DFT results

## monoclinic ZrO2 (P21/c), Nb on Zr's site, charge -1, spin 1, about C1 symmetry, nucleus: Zr with 7 O at 2.05 to 2.29 Å, 3.43 Å from the atom with the most spin
PBEsol on HSE06 geometries results
remark: not checked against measurements
quadrupole coupling eQVzz/h of ⁹¹Zr: -20.0 MHz